Relaxed structures from a DFT study of these cases:
- a 2-atom Zn cluster on bare RuO2(110)
- a single Zn adatom on bare RuO2(110)
- a 3-atom Zn cluster on bare RuO2(110)
- a 4-atom Zn cluster on bare RuO2(110)
- a 5-atom Zn cluster on bare RuO2(110)
- a 6-atom Zn cluster on bare RuO2(110)

They can include metastable forms and reference structures, such as a clean host or a free molecule. Learned potentials proposed many of the starting structures, and made any amorphous part.

A slab (O72Ru36Zn2, net moment 9.1 μB), relaxed in r2SCAN+rVV10 with the first 36 atoms held:
110
Lattice="11.253 0 0 -4.1649 10.4539 0 0 0 27.3" pbc="T T F"
O 0 0 2
O 8.684 1.742 2
O 6.114 3.484 2
O 3.544 5.227 2
O 0.975 6.969 2
O -1.595 8.711 2
O 2.367 0.725 3.229
Ru 4.342 0.871 3.229
Ru 9.968 0.871 3.229
O 6.316 1.017 3.229
O -0.202 2.467 3.229
Ru 1.772 2.613 3.229
Ru 7.399 2.613 3.229
O 3.747 2.759 3.229
O 8.481 4.21 3.229
Ru -0.797 4.356 3.229
Ru 4.829 4.356 3.229
O 1.177 4.502 3.229
O 5.912 5.952 3.229
Ru 2.259 6.098 3.229
Ru 7.886 6.098 3.229
O -1.393 6.244 3.229
O 3.342 7.694 3.229
Ru -0.31 7.84 3.229
Ru 5.316 7.84 3.229
O 7.291 7.986 3.229
O 0.772 9.437 3.229
Ru -2.88 9.582 3.229
Ru 2.747 9.582 3.229
O 4.721 9.728 3.229
O 0 0 4.457
O 8.684 1.742 4.457
O 6.114 3.484 4.457
O 3.544 5.227 4.457
O 0.975 6.969 4.457
O -1.595 8.711 4.457
O 4.344 0.871 5.101
O 1.771 2.615 5.101
O -0.797 4.356 5.102
O 7.887 6.096 5.101
O 5.315 7.84 5.101
O 2.747 9.582 5.102
Ru 5.629 0 6.328
Ru 3.056 1.741 6.325
Ru 0.487 3.486 6.328
Ru -2.082 5.225 6.328
Ru 6.602 6.97 6.325
Ru 4.03 8.711 6.328
Ru 11.249 0.003 6.409
O 1.974 0.145 6.381
O 6.711 1.597 6.391
Ru 8.686 1.74 6.425
O -0.596 1.89 6.379
O 4.139 3.338 6.377
Ru 6.113 3.485 6.419
O 8.088 3.628 6.391
O 1.57 5.083 6.391
Ru 3.545 5.226 6.419
O 5.519 5.373 6.377
O -0.999 6.821 6.379
Ru 0.972 6.971 6.425
O 2.948 7.114 6.391
O 7.684 8.566 6.381
Ru -1.591 8.709 6.409
O 0.382 8.857 6.379
O 5.112 10.308 6.379
O 4.342 0.871 7.562
O 1.772 2.614 7.562
O -0.797 4.356 7.571
O 7.886 6.098 7.562
O 5.316 7.84 7.562
O 2.747 9.582 7.571
O 11.233 0.013 8.327
O 6.105 3.49 8.348
O 3.553 5.221 8.348
O -1.575 8.698 8.327
O 8.688 1.739 8.377
O 0.97 6.972 8.377
Ru 4.345 0.869 9.414
Ru 1.769 2.616 9.414
Ru -0.797 4.356 9.426
Ru 7.889 6.095 9.414
Ru 5.313 7.842 9.414
Ru 2.747 9.582 9.426
Ru -2.88 9.582 9.517
O 2.373 0.734 9.563
O 6.297 1.001 9.622
O -0.195 2.477 9.622
O 3.73 2.734 9.627
O 8.489 4.233 9.622
O 1.169 4.478 9.622
O 5.929 5.977 9.627
O -1.4 6.235 9.623
O 3.361 7.71 9.622
O 7.285 7.977 9.563
O 0.778 9.446 9.622
O 4.716 9.719 9.623
Ru 9.948 0.885 9.653
Ru 7.38 2.626 9.677
Ru 4.83 4.355 9.683
Ru 2.278 6.085 9.676
Ru -0.289 7.826 9.652
O 8.651 1.764 10.776
O 6.096 3.497 10.817
O 3.562 5.215 10.816
O 1.007 6.947 10.777
O -1.674 8.766 10.887
O -4.085 10.4 10.888
Zn -2.873 9.592 12.118
Zn -2.841 9.615 14.528

A slab (O72Ru36Zn2, net moment 7.2 μB), relaxed in RPBE with the first 36 atoms held:
110
Lattice="11.253 0 0 -4.1649 10.4539 0 0 0 27.3" pbc="T T F"
O 0 0 2
O 8.684 1.742 2
O 6.114 3.484 2
O 3.544 5.227 2
O 0.975 6.969 2
O -1.595 8.711 2
O 2.367 0.725 3.229
Ru 4.342 0.871 3.229
Ru 9.968 0.871 3.229
O 6.316 1.017 3.229
O -0.202 2.467 3.229
Ru 1.772 2.613 3.229
Ru 7.399 2.613 3.229
O 3.747 2.759 3.229
O 8.481 4.21 3.229
Ru -0.797 4.356 3.229
Ru 4.829 4.356 3.229
O 1.177 4.502 3.229
O 5.912 5.952 3.229
Ru 2.259 6.098 3.229
Ru 7.886 6.098 3.229
O -1.393 6.244 3.229
O 3.342 7.694 3.229
Ru -0.31 7.84 3.229
Ru 5.316 7.84 3.229
O 7.291 7.986 3.229
O 0.772 9.437 3.229
Ru -2.88 9.582 3.229
Ru 2.747 9.582 3.229
O 4.721 9.728 3.229
O 0 0 4.457
O 8.684 1.742 4.457
O 6.114 3.484 4.457
O 3.544 5.227 4.457
O 0.975 6.969 4.457
O -1.595 8.711 4.457
O 4.345 0.872 5.145
O 1.772 2.616 5.145
O -0.797 4.356 5.145
O 7.886 6.095 5.145
O 5.314 7.839 5.145
O 2.747 9.582 5.145
Ru 5.63 0.001 6.39
O 1.971 0.14 6.441
Ru 3.057 1.742 6.386
O -0.597 1.883 6.441
O 4.143 3.344 6.444
Ru 0.488 3.488 6.39
Ru 9.17 5.224 6.391
O 5.515 5.367 6.444
O -0.997 6.828 6.441
Ru 6.601 6.969 6.386
O 7.687 8.571 6.441
Ru 4.029 8.71 6.391
O 0.376 8.853 6.441
O 5.118 10.312 6.441
Ru 11.251 0.001 6.467
O 6.717 1.603 6.455
Ru 8.688 1.739 6.486
Ru 6.114 3.485 6.481
O 8.085 3.621 6.455
O 1.573 5.09 6.455
Ru 3.545 5.227 6.481
Ru 0.97 6.972 6.486
O 2.942 7.108 6.455
Ru -1.593 8.71 6.467
O 4.342 0.871 7.648
O 1.772 2.614 7.648
O 7.886 6.098 7.648
O 5.316 7.84 7.648
O -0.797 4.356 7.656
O 2.747 9.582 7.656
O 11.242 0.007 8.423
O 6.11 3.487 8.449
O 3.549 5.224 8.449
O -1.584 8.704 8.423
O 8.695 1.734 8.476
O 0.963 6.977 8.476
Ru 4.343 0.872 9.542
Ru 1.773 2.614 9.542
Ru 7.886 6.097 9.542
Ru 5.316 7.84 9.542
Ru -0.797 4.356 9.556
Ru 2.747 9.583 9.556
O 2.376 0.737 9.678
O 6.3 0.995 9.734
O -0.184 2.48 9.736
O 3.729 2.732 9.744
O 8.495 4.234 9.734
O 1.164 4.478 9.734
O 5.93 5.979 9.745
O -1.411 6.231 9.735
O 3.359 7.716 9.734
O 7.283 7.974 9.679
O 0.778 9.458 9.735
Ru -2.88 9.583 9.68
O 4.716 9.707 9.736
Ru 9.968 0.872 9.792
Ru 7.389 2.62 9.795
Ru 4.829 4.356 9.824
Ru 2.27 6.091 9.796
Ru -0.309 7.84 9.792
O 8.681 1.744 10.897
O 0.978 6.967 10.897
O 6.106 3.49 10.954
O 3.553 5.221 10.955
O -1.688 8.775 11.075
O -4.071 10.39 11.077
Zn -2.88 9.581 12.409
Zn -2.878 9.564 14.937

A slab (O72Ru36Zn3, net moment 2.4 μB), relaxed in PBEsol with the first 36 atoms held:
111
Lattice="11.253 0 0 -4.1649 10.4539 0 0 0 27.3" pbc="T T F"
O 0 0 2
O 8.684 1.742 2
O 6.114 3.484 2
O 3.544 5.227 2
O 0.975 6.969 2
O -1.595 8.711 2
O 2.367 0.725 3.229
Ru 4.342 0.871 3.229
Ru 9.968 0.871 3.229
O 6.316 1.017 3.229
O -0.202 2.467 3.229
Ru 1.772 2.613 3.229
Ru 7.399 2.613 3.229
O 3.747 2.759 3.229
O 8.481 4.21 3.229
Ru -0.797 4.356 3.229
Ru 4.829 4.356 3.229
O 1.177 4.502 3.229
O 5.912 5.952 3.229
Ru 2.259 6.098 3.229
Ru 7.886 6.098 3.229
O -1.393 6.244 3.229
O 3.342 7.694 3.229
Ru -0.31 7.84 3.229
Ru 5.316 7.84 3.229
O 7.291 7.986 3.229
O 0.772 9.437 3.229
Ru -2.88 9.582 3.229
Ru 2.747 9.582 3.229
O 4.721 9.728 3.229
O 0 0 4.457
O 8.684 1.742 4.457
O 6.114 3.484 4.457
O 3.544 5.227 4.457
O 0.975 6.969 4.457
O -1.595 8.711 4.457
O 4.349 0.875 5.102
O 1.765 2.624 5.105
O -0.801 4.36 5.109
O 7.885 6.1 5.11
O 5.32 7.841 5.112
O 2.762 9.582 5.11
Ru 5.637 0.001 6.316
Ru 3.06 1.744 6.296
Ru 0.481 3.491 6.315
Ru -2.084 5.23 6.32
Ru 6.602 6.971 6.32
Ru 4.035 8.714 6.323
O 1.974 0.141 6.355
O 6.719 1.608 6.375
Ru 8.685 1.746 6.403
O -0.599 1.878 6.379
O 4.145 3.35 6.371
Ru 6.112 3.488 6.393
O 8.082 3.626 6.373
O 1.577 5.096 6.385
Ru 3.547 5.231 6.402
O 5.513 5.369 6.369
O -0.994 6.834 6.373
Ru 0.972 6.974 6.4
O 2.941 7.11 6.379
O 7.693 8.573 6.372
Ru -1.59 8.715 6.386
O 0.379 8.853 6.361
O 5.124 10.321 6.39
Ru -4.156 10.451 6.399
O 4.344 0.865 7.493
O 1.767 2.614 7.508
O -0.807 4.363 7.543
O 7.885 6.095 7.543
O 5.323 7.836 7.544
O 2.744 9.581 7.529
O 8.707 1.76 8.338
O 6.105 3.511 8.314
O 3.556 5.262 8.339
O 0.975 6.973 8.334
O -1.581 8.724 8.308
O -4.136 10.437 8.337
Ru 4.325 0.91 9.402
O 6.319 1.03 9.441
Ru 1.751 2.641 9.369
Ru -0.813 4.383 9.415
Ru 7.889 6.101 9.404
Ru 5.348 7.828 9.417
O 2.357 0.775 9.525
O -0.201 2.513 9.548
O 3.705 2.771 9.492
O 1.146 4.496 9.544
Ru 2.761 9.58 9.456
O 4.738 9.698 9.539
Ru 10.002 0.865 9.573
Ru 7.389 2.64 9.567
O 8.483 4.23 9.581
Ru 4.831 4.342 9.616
O 5.94 5.952 9.607
Ru 2.261 6.122 9.606
O -1.418 6.25 9.576
O 3.386 7.732 9.593
Ru -0.33 7.872 9.611
O 7.309 7.962 9.59
O 0.796 9.467 9.55
Ru -2.828 9.574 9.621
O 3.529 5.212 10.672
O 0.968 6.998 10.676
O -4.133 10.452 10.657
O 8.669 1.697 10.784
O 6.006 3.312 10.919
O -1.495 8.837 11.004
Zn 5.335 1.684 11.644
Zn -0.362 10.22 11.586
Zn 7.556 0.352 11.664

A slab (O72Ru36Zn3, net moment 2.4 μB), relaxed in PBEsol with the first 36 atoms held:
111
Lattice="11.253 0 0 -4.1649 10.4539 0 0 0 27.3" pbc="T T F"
O 0 0 2
O 8.684 1.742 2
O 6.114 3.484 2
O 3.544 5.227 2
O 0.975 6.969 2
O -1.595 8.711 2
O 2.367 0.725 3.229
Ru 4.342 0.871 3.229
Ru 9.968 0.871 3.229
O 6.316 1.017 3.229
O -0.202 2.467 3.229
Ru 1.772 2.613 3.229
Ru 7.399 2.613 3.229
O 3.747 2.759 3.229
O 8.481 4.21 3.229
Ru -0.797 4.356 3.229
Ru 4.829 4.356 3.229
O 1.177 4.502 3.229
O 5.912 5.952 3.229
Ru 2.259 6.098 3.229
Ru 7.886 6.098 3.229
O -1.393 6.244 3.229
O 3.342 7.694 3.229
Ru -0.31 7.84 3.229
Ru 5.316 7.84 3.229
O 7.291 7.986 3.229
O 0.772 9.437 3.229
Ru -2.88 9.582 3.229
Ru 2.747 9.582 3.229
O 4.721 9.728 3.229
O 0 0 4.457
O 8.684 1.742 4.457
O 6.114 3.484 4.457
O 3.544 5.227 4.457
O 0.975 6.969 4.457
O -1.595 8.711 4.457
O 4.342 0.878 5.101
O 1.766 2.626 5.11
O -0.797 4.359 5.113
O 7.888 6.097 5.11
O 5.321 7.837 5.109
O 2.759 9.577 5.105
Ru 5.626 0.002 6.296
Ru 3.054 1.751 6.316
Ru 0.489 3.488 6.324
Ru -2.081 5.228 6.32
Ru 6.604 6.968 6.32
Ru 4.04 8.707 6.314
O 1.97 0.142 6.364
O 6.717 1.604 6.37
Ru 8.686 1.745 6.403
O -0.597 1.878 6.382
O 4.147 3.35 6.375
Ru 6.118 3.483 6.391
O 8.086 3.623 6.369
O 1.579 5.094 6.391
Ru 3.548 5.228 6.404
O 5.517 5.364 6.373
O -0.998 6.834 6.372
Ru 0.969 6.975 6.4
O 2.941 7.106 6.381
O 7.691 8.573 6.374
Ru -1.594 8.716 6.386
O 0.373 8.854 6.357
O 5.124 10.319 6.386
Ru -4.159 10.452 6.401
O 4.335 0.869 7.492
O 1.772 2.611 7.532
O -0.804 4.36 7.545
O 7.884 6.095 7.542
O 5.326 7.833 7.542
O 2.749 9.577 7.507
O 8.707 1.766 8.341
O 6.14 3.482 8.312
O 3.554 5.251 8.339
O 0.946 6.985 8.337
O -1.591 8.725 8.307
O -4.162 10.451 8.337
Ru 4.384 0.864 9.398
O 3.758 2.76 9.442
Ru -0.822 4.377 9.418
Ru 7.886 6.099 9.404
Ru 5.344 7.833 9.413
Ru 2.779 9.569 9.367
O 2.382 0.754 9.55
O 6.34 0.978 9.491
Ru 1.762 2.623 9.455
O 1.141 4.503 9.541
O 3.381 7.709 9.543
O 0.819 9.442 9.517
O 4.726 9.695 9.545
Ru 9.985 0.879 9.607
O -0.185 2.519 9.592
Ru 7.38 2.608 9.618
O 8.468 4.235 9.608
Ru 4.861 4.35 9.568
O 5.93 5.957 9.579
Ru 2.238 6.124 9.571
O -1.424 6.25 9.591
Ru -0.339 7.882 9.618
O 7.303 7.963 9.574
Ru -2.85 9.573 9.61
O 0.025 0.003 10.677
O 8.67 1.721 10.671
O 0.961 6.997 10.654
O 3.511 5.197 10.78
O 5.988 3.312 10.925
O -1.519 8.847 10.996
Zn -0.666 10.418 11.588
Zn 4.71 2.096 11.657
Zn 2.7 3.662 11.679

A slab (O72Ru36Zn3, net moment 3.6 μB), relaxed in PBEsol with the first 36 atoms held:
111
Lattice="11.253 0 0 -4.1649 10.4539 0 0 0 27.3" pbc="T T F"
O 0 0 2
O 8.684 1.742 2
O 6.114 3.484 2
O 3.544 5.227 2
O 0.975 6.969 2
O -1.595 8.711 2
O 2.367 0.725 3.229
Ru 4.342 0.871 3.229
Ru 9.968 0.871 3.229
O 6.316 1.017 3.229
O -0.202 2.467 3.229
Ru 1.772 2.613 3.229
Ru 7.399 2.613 3.229
O 3.747 2.759 3.229
O 8.481 4.21 3.229
Ru -0.797 4.356 3.229
Ru 4.829 4.356 3.229
O 1.177 4.502 3.229
O 5.912 5.952 3.229
Ru 2.259 6.098 3.229
Ru 7.886 6.098 3.229
O -1.393 6.244 3.229
O 3.342 7.694 3.229
Ru -0.31 7.84 3.229
Ru 5.316 7.84 3.229
O 7.291 7.986 3.229
O 0.772 9.437 3.229
Ru -2.88 9.582 3.229
Ru 2.747 9.582 3.229
O 4.721 9.728 3.229
O 0 0 4.457
O 8.684 1.742 4.457
O 6.114 3.484 4.457
O 3.544 5.227 4.457
O 0.975 6.969 4.457
O -1.595 8.711 4.457
O 4.338 0.875 5.109
O 1.771 2.615 5.109
O -0.794 4.358 5.112
O 7.9 6.098 5.11
O 5.324 7.844 5.102
O 2.738 9.591 5.105
Ru 5.62 0.006 6.314
Ru 3.055 1.744 6.319
Ru 0.488 3.486 6.318
Ru -2.079 5.229 6.323
Ru 6.611 6.97 6.314
Ru 4.033 8.712 6.295
Ru 11.25 0.003 6.393
O 1.968 0.142 6.373
O 6.717 1.611 6.386
Ru 8.686 1.746 6.406
O -0.601 1.884 6.368
O 4.144 3.349 6.373
Ru 6.111 3.489 6.403
O 8.08 3.624 6.381
O 1.579 5.088 6.372
Ru 3.548 5.23 6.387
O 5.518 5.368 6.363
O -0.99 6.837 6.393
Ru 0.983 6.966 6.402
O 2.948 7.109 6.357
O 7.692 8.576 6.376
Ru -1.595 8.716 6.408
O 0.374 8.847 6.382
O 5.119 10.319 6.371
O 4.332 0.878 7.541
O 1.771 2.61 7.539
O -0.792 4.351 7.543
O 7.884 6.096 7.528
O 5.317 7.834 7.493
O 2.742 9.584 7.506
O 11.242 0.025 8.308
O 8.698 1.774 8.342
O 6.114 3.488 8.336
O 3.556 5.238 8.305
O 1.002 6.951 8.338
O -1.574 8.731 8.343
Ru 4.327 0.897 9.414
Ru 1.777 2.617 9.401
Ru -0.767 4.343 9.418
Ru 5.299 7.877 9.402
O 7.291 8 9.44
Ru 2.728 9.61 9.368
O 6.286 1.01 9.543
O 5.936 5.979 9.546
Ru 7.899 6.097 9.451
O -1.376 6.213 9.539
O 3.332 7.742 9.521
O 0.776 9.482 9.544
O 4.681 9.737 9.493
O 2.368 0.747 9.578
Ru 9.98 0.85 9.622
O -0.17 2.469 9.608
Ru 7.402 2.635 9.606
O 3.723 2.765 9.572
O 8.525 4.247 9.59
Ru 4.806 4.386 9.612
O 1.194 4.476 9.587
Ru 2.314 6.085 9.621
Ru -0.276 7.834 9.572
Ru -2.898 9.616 9.571
O 8.674 1.725 10.662
O 6.105 3.509 10.672
O 1.006 6.963 10.651
O -1.608 8.674 10.777
O 6.979 10.279 10.936
O 3.638 5.345 11.01
Zn 4.769 6.73 11.589
Zn -2.717 7.342 11.673
Zn 6.321 8.636 11.655

A slab (O72Ru36Zn3, net moment 3.7 μB), relaxed in PBEsol with the first 36 atoms held:
111
Lattice="11.253 0 0 -4.1649 10.4539 0 0 0 27.3" pbc="T T F"
O 0 0 2
O 8.684 1.742 2
O 6.114 3.484 2
O 3.544 5.227 2
O 0.975 6.969 2
O -1.595 8.711 2
O 2.367 0.725 3.229
Ru 4.342 0.871 3.229
Ru 9.968 0.871 3.229
O 6.316 1.017 3.229
O -0.202 2.467 3.229
Ru 1.772 2.613 3.229
Ru 7.399 2.613 3.229
O 3.747 2.759 3.229
O 8.481 4.21 3.229
Ru -0.797 4.356 3.229
Ru 4.829 4.356 3.229
O 1.177 4.502 3.229
O 5.912 5.952 3.229
Ru 2.259 6.098 3.229
Ru 7.886 6.098 3.229
O -1.393 6.244 3.229
O 3.342 7.694 3.229
Ru -0.31 7.84 3.229
Ru 5.316 7.84 3.229
O 7.291 7.986 3.229
O 0.772 9.437 3.229
Ru -2.88 9.582 3.229
Ru 2.747 9.582 3.229
O 4.721 9.728 3.229
O 0 0 4.457
O 8.684 1.742 4.457
O 6.114 3.484 4.457
O 3.544 5.227 4.457
O 0.975 6.969 4.457
O -1.595 8.711 4.457
O 4.341 0.872 5.109
O 1.775 2.616 5.112
O -0.784 4.356 5.11
O 7.893 6.102 5.102
O 5.308 7.849 5.105
O 2.743 9.586 5.109
Ru 5.625 0.002 6.318
Ru 3.058 1.744 6.318
Ru 0.491 3.487 6.323
Ru -2.073 5.228 6.315
Ru 6.603 6.969 6.296
Ru 4.025 8.717 6.313
Ru 0.002 0.004 6.406
O 1.968 0.142 6.368
O 6.714 1.606 6.373
Ru 8.681 1.747 6.404
O -0.603 1.882 6.381
O 4.149 3.345 6.371
Ru 6.118 3.487 6.388
O 8.087 3.625 6.363
O 1.579 5.095 6.392
Ru 3.552 5.224 6.402
O 5.518 5.367 6.356
O -0.991 6.834 6.376
Ru 0.974 6.974 6.408
O 2.944 7.104 6.382
O 7.688 8.576 6.37
Ru -1.599 8.715 6.393
O 0.373 8.853 6.373
O 5.121 10.322 6.386
O 4.34 0.868 7.539
O 1.778 2.609 7.543
O -0.799 4.354 7.528
O 7.886 6.091 7.494
O 5.311 7.841 7.506
O 2.737 9.59 7.54
O 0.014 0.032 8.342
O 8.684 1.745 8.337
O 6.126 3.495 8.304
O 3.571 5.208 8.338
O 0.996 6.988 8.343
O -1.607 8.737 8.307
Ru 4.346 0.873 9.4
Ru 1.802 2.6 9.418
Ru 7.869 6.133 9.406
O -1.391 6.256 9.441
Ru 5.297 7.866 9.367
Ru 2.731 9.608 9.414
O 8.506 4.235 9.546
Ru -0.784 4.354 9.45
O 1.194 4.469 9.54
O 5.901 5.999 9.522
O 3.346 7.739 9.543
O 7.249 7.994 9.495
O 4.691 9.72 9.544
O 2.4 0.726 9.607
Ru 9.971 0.892 9.607
O 6.292 1.022 9.572
O -0.158 2.505 9.59
Ru 7.376 2.643 9.612
O 3.763 2.733 9.587
Ru 4.883 4.342 9.62
Ru 2.294 6.091 9.571
Ru -0.33 7.873 9.571
O 0.773 9.458 9.577
Ru -2.868 9.56 9.622
O 8.674 1.766 10.674
O 3.576 5.22 10.65
O 7.079 10.436 10.661
O 0.964 6.934 10.775
O -1.704 8.537 10.936
O 6.205 3.602 11.01
Zn 7.331 4.991 11.592
Zn -0.149 5.614 11.681
Zn -2.357 6.889 11.658

A slab (O72Ru36Zn3, net moment 5.6 μB), relaxed in PBEsol with the first 36 atoms held:
111
Lattice="11.253 0 0 -4.1649 10.4539 0 0 0 27.3" pbc="T T F"
O 0 0 2
O 8.684 1.742 2
O 6.114 3.484 2
O 3.544 5.227 2
O 0.975 6.969 2
O -1.595 8.711 2
O 2.367 0.725 3.229
Ru 4.342 0.871 3.229
Ru 9.968 0.871 3.229
O 6.316 1.017 3.229
O -0.202 2.467 3.229
Ru 1.772 2.613 3.229
Ru 7.399 2.613 3.229
O 3.747 2.759 3.229
O 8.481 4.21 3.229
Ru -0.797 4.356 3.229
Ru 4.829 4.356 3.229
O 1.177 4.502 3.229
O 5.912 5.952 3.229
Ru 2.259 6.098 3.229
Ru 7.886 6.098 3.229
O -1.393 6.244 3.229
O 3.342 7.694 3.229
Ru -0.31 7.84 3.229
Ru 5.316 7.84 3.229
O 7.291 7.986 3.229
O 0.772 9.437 3.229
Ru -2.88 9.582 3.229
Ru 2.747 9.582 3.229
O 4.721 9.728 3.229
O 0 0 4.457
O 8.684 1.742 4.457
O 6.114 3.484 4.457
O 3.544 5.227 4.457
O 0.975 6.969 4.457
O -1.595 8.711 4.457
O 4.344 0.871 5.108
O 1.772 2.615 5.108
O -0.797 4.356 5.108
O 7.887 6.096 5.108
O 5.315 7.84 5.108
O 2.747 9.582 5.108
Ru 5.629 0.001 6.315
Ru 3.057 1.741 6.312
Ru 0.488 3.487 6.314
Ru -2.082 5.225 6.315
Ru 6.602 6.97 6.312
Ru 4.03 8.71 6.315
Ru 11.249 0.002 6.393
O 1.968 0.137 6.375
O 6.718 1.606 6.382
Ru 8.687 1.74 6.409
O -0.601 1.881 6.37
O 4.146 3.347 6.373
Ru 6.114 3.484 6.401
O 8.083 3.619 6.382
O 1.576 5.093 6.381
Ru 3.545 5.226 6.402
O 5.513 5.363 6.374
O -0.994 6.831 6.371
Ru 0.973 6.971 6.407
O 2.941 7.105 6.381
O 7.689 8.575 6.375
Ru -1.593 8.71 6.394
O 0.374 8.849 6.371
O 5.119 10.316 6.37
O 4.342 0.87 7.526
O 1.772 2.613 7.526
O -0.798 4.355 7.533
O 7.887 6.099 7.526
O 5.317 7.841 7.526
O 2.747 9.582 7.533
O 11.224 0.017 8.308
O 6.114 3.483 8.325
O 3.545 5.225 8.325
O 0.971 6.971 8.348
O -1.569 8.691 8.311
O 8.69 1.737 8.351
Ru 4.341 0.868 9.391
Ru 1.77 2.611 9.391
Ru -0.798 4.351 9.402
Ru 7.885 6.097 9.392
Ru 5.315 7.839 9.392
Ru 2.745 9.58 9.402
O 2.376 0.739 9.49
O 7.283 7.975 9.502
Ru -2.878 9.589 9.483
Ru 9.96 0.87 9.623
O 6.296 0.989 9.56
O -0.186 2.481 9.561
Ru 7.388 2.617 9.62
O 3.727 2.729 9.556
O 8.497 4.235 9.558
Ru 4.829 4.353 9.629
O 1.159 4.473 9.56
O 5.93 5.979 9.558
Ru 2.267 6.09 9.621
O -1.41 6.221 9.559
O 3.359 7.718 9.557
Ru -0.305 7.83 9.618
O 0.781 9.456 9.558
O 4.708 9.703 9.561
O 8.674 1.744 10.691
O 6.11 3.486 10.727
O 3.549 5.222 10.724
O 0.98 6.96 10.696
O -1.659 8.761 10.814
O -4.091 10.409 10.843
Zn -2.985 9.45 12.074
Zn -2.74 8.816 14.348
Zn -2.128 7.84 16.665

A slab (O72Ru36Zn3, net moment 8.9 μB), relaxed in r2SCAN+rVV10 with the first 36 atoms held:
111
Lattice="11.253 0 0 -4.1649 10.4539 0 0 0 27.3" pbc="T T F"
O 0 0 2
O 8.684 1.742 2
O 6.114 3.484 2
O 3.544 5.227 2
O 0.975 6.969 2
O -1.595 8.711 2
O 2.367 0.725 3.229
Ru 4.342 0.871 3.229
Ru 9.968 0.871 3.229
O 6.316 1.017 3.229
O -0.202 2.467 3.229
Ru 1.772 2.613 3.229
Ru 7.399 2.613 3.229
O 3.747 2.759 3.229
O 8.481 4.21 3.229
Ru -0.797 4.356 3.229
Ru 4.829 4.356 3.229
O 1.177 4.502 3.229
O 5.912 5.952 3.229
Ru 2.259 6.098 3.229
Ru 7.886 6.098 3.229
O -1.393 6.244 3.229
O 3.342 7.694 3.229
Ru -0.31 7.84 3.229
Ru 5.316 7.84 3.229
O 7.291 7.986 3.229
O 0.772 9.437 3.229
Ru -2.88 9.582 3.229
Ru 2.747 9.582 3.229
O 4.721 9.728 3.229
O 0 0 4.457
O 8.684 1.742 4.457
O 6.114 3.484 4.457
O 3.544 5.227 4.457
O 0.975 6.969 4.457
O -1.595 8.711 4.457
O 4.341 0.875 5.103
O 1.777 2.614 5.105
O -0.784 4.353 5.103
O 7.892 6.098 5.095
O 5.31 7.85 5.098
O 2.743 9.589 5.101
Ru 5.625 0.004 6.33
Ru 3.057 1.744 6.333
Ru 0.49 3.487 6.335
Ru -2.073 5.227 6.325
Ru 6.603 6.966 6.306
Ru 4.027 8.717 6.322
Ru 0.004 0 6.42
O 1.976 0.148 6.38
O 6.712 1.598 6.386
Ru 8.687 1.745 6.419
O -0.593 1.889 6.385
O 4.142 3.34 6.39
Ru 6.119 3.486 6.424
O 8.093 3.631 6.375
O 1.572 5.084 6.391
Ru 3.547 5.227 6.419
O 5.52 5.372 6.372
O -0.997 6.827 6.381
Ru 0.976 6.974 6.414
O 2.951 7.116 6.38
O 7.685 8.566 6.379
Ru -1.594 8.714 6.42
O 0.379 8.862 6.38
O 5.117 10.31 6.388
O 7.884 6.086 7.509
O 5.31 7.841 7.539
O 4.34 0.869 7.575
O 1.773 2.609 7.582
O -0.8 4.349 7.564
O 2.741 9.589 7.574
O 6.122 3.483 8.348
O 0.997 6.99 8.338
O 0.02 0.021 8.36
O 8.691 1.739 8.356
O 3.547 5.221 8.361
O -1.599 8.738 8.353
Ru 4.337 0.873 9.427
Ru 1.788 2.602 9.441
Ru 7.858 6.128 9.4
Ru 5.283 7.861 9.39
Ru 2.734 9.602 9.429
Ru -0.789 4.346 9.473
O 5.886 5.984 9.543
O -1.397 6.252 9.468
O 7.243 7.994 9.533
O 6.296 1.022 9.629
Ru 7.411 2.603 9.627
O 3.759 2.743 9.643
O 8.497 4.223 9.586
Ru 4.838 4.358 9.635
O 1.187 4.482 9.609
Ru 2.269 6.105 9.646
O 3.331 7.73 9.612
Ru -0.303 7.85 9.588
O 4.693 9.726 9.611
O 2.384 0.72 9.671
Ru 9.978 0.875 9.689
O -0.174 2.487 9.662
O 0.767 9.452 9.652
Ru -2.901 9.573 9.654
O 3.542 5.25 10.749
O 8.703 1.745 10.785
O 7.063 10.428 10.801
O 0.979 6.922 10.894
O -1.719 8.523 10.923
O 6.221 3.607 10.954
Zn 7.342 4.965 11.597
Zn -0.13 5.585 11.742
Zn -2.363 6.883 11.662
